DFT results

[r²SCAN+rVV10] W3MoSe8 in P-6m2, neutral Se vacancy, Se-rich: energy of formation = 3.05 eV
[DFT (r2SCAN)] YSc5N6 in C2/m, neutral N vacancy, N-rich: energy of formation = 2.92 eV
[DFT (r2SCAN)] Ca2FeN2 in C2/m, neutral missing nitrogen atom, N-rich limit: energy of formation = 2.79 eV
[r²SCAN+U] rock-salt NiO, neutral missing nickel atom, Ni-rich limit: energy of formation = 3.74 eV
[DFT (r2SCAN)] TiRh4 in I4/m, neutral missing rhodium atom, Rh-rich limit: energy of formation = 2.18 eV
[DFT (r2SCAN)] Sm2Mo2C3 in C2/m, neutral missing carbon atom, C-rich limit: energy of formation = 1.61 eV
[r²SCAN+rVV10] CuPt2Se4 in P2/m, neutral missing selenium atom, Se-rich limit: energy of formation = 1.77 eV
[DFT (r2SCAN)] AgMg2AlSe4 in I-42m, neutral Se vacancy, Se-rich: energy of formation = 3.45 eV
[DFT (r2SCAN)] BaPt in P63/mmc, neutral missing barium atom, Ba-rich limit: energy of formation = 2.49 eV
[DFT (r2SCAN)] SrAg3Sb2 in P-3m1, neutral missing strontium atom, Sr-rich limit: energy of formation = 3.57 eV
[r²SCAN+U] NiTaO4 in I41md, neutral missing oxygen atom, O-rich limit: energy of formation = 1.10 eV
[DFT (r2SCAN)] Ba2GeTe2Se2 in P21/m, neutral Se vacancy, Se-rich: energy of formation = 1.81 eV
[r²SCAN+rVV10] RbNdS2 in R-3m, neutral missing sulfur atom, S-rich limit: energy of formation = 5.09 eV
[DFT (r2SCAN)] BaAg3Al5 in Cmcm, neutral missing aluminum atom, Al-rich limit: energy of formation = 0.78 eV
[DFT (r2SCAN)] LiSc3Ru2 in P4/mmm, neutral missing scandium atom, Sc-rich limit: energy of formation = 3.20 eV
[DFT (r2SCAN)] Ba3Cr2S6 in R-3c, neutral missing chromium atom, Cr-rich limit: energy of formation = 4.81 eV
[DFT (r2SCAN)] In5As3S3 in Pmm2, neutral S vacancy, S-rich: energy of formation = 1.27 eV
[r²SCAN+rVV10] AgCdGaTe3 in Cm, neutral missing tellurium atom, Te-rich limit: energy of formation = 1.80 eV
[r²SCAN+rVV10] ordered Mg0.5Cd0.5Te in P-4m2, neutral missing cadmium atom, Cd-rich limit: energy of formation = 3.29 eV
[DFT (r2SCAN)] ordered ZnSe0.8S0.2 in R3m, neutral missing zinc atom, Zn-rich limit: energy of formation = 3.63 eV
[DFT (r2SCAN)] Ti5TaN6 in C2/m, neutral missing nitrogen atom, N-rich limit: energy of formation = 2.82 eV
[r²SCAN+rVV10] ordered Cd0.8Zn0.2Se in R3m, neutral missing cadmium atom, Cd-rich limit: energy of formation = 3.50 eV
[r²SCAN+U] CaLaCrTiO6 in Pc, neutral missing oxygen atom, O-rich limit: energy of formation = 5.96 eV
[DFT (r2SCAN)] MgHfO3 in R-3, neutral missing oxygen atom, O-rich limit: energy of formation = 7.20 eV
[DFT (r2SCAN)] YHf2N3 in P-3m1, neutral N vacancy, N-rich: energy of formation = 3.82 eV
[r²SCAN+rVV10] SrYO in C2/m, neutral missing oxygen atom, O-rich limit: energy of formation = 6.78 eV
[DFT (r2SCAN)] InGaSiTeSe in P3m1, neutral Se vacancy, Se-rich: energy of formation = 2.47 eV
[DFT (r2SCAN)] Li2NiSn3O8 in P4332, neutral missing oxygen atom, O-rich limit: energy of formation = 4.28 eV
[DFT (r2SCAN)] rhombohedral LaCrO3, neutral missing oxygen atom, O-rich limit: energy of formation = 5.47 eV
[r²SCAN+rVV10] In2TeS4 in I4/m, neutral missing indium atom, In-rich limit: energy of formation = 3.91 eV
[DFT (r2SCAN)] Cs2MoS4 in Pnma, neutral missing sulfur atom, S-rich limit: energy of formation = 2.76 eV
[DFT (r2SCAN)] LiNbO3-type MgTiO3, neutral missing oxygen atom, O-rich limit: energy of formation = 6.50 eV